threefold vacancy beside Sn in HfO2 at Δμ(O) = −2 eV | VASP (PBEsol, Makov-Payne) | thermal trap depth of the first electron 1.80 eV | optical trap energy of the first electron 3.15 eV | effective correlation energy U -0.512 eV
Si7P6S2 in Immm | r²SCAN | formation enthalpy -0.26 eV/atom